We ran r2SCAN+rVV10 on the ligand transfer F* + AlH(CH3)2 → H* + AlF(CH3)2, which hands H to a top Al atom (originally bonded to 3 O and 3 F) on fluorinated α-Al2O3(0001), with 15.3 F per nm² (1.37 nm² cell) and found that its hydrogen-aluminum distance in the transition-state geometry, for the bond that forms is 1.55 Å, its aluminum-fluorine distance in the transition-state geometry, for the bond that forms is 1.74 Å, its Al-H separation at the saddle point (bond broken in the reaction) is 1.72 Å, its F-Al separation at the saddle point (bond broken in the reaction) is 3.33 Å and its lower bound on the imaginary frequency of the transition state is 169 cm⁻¹.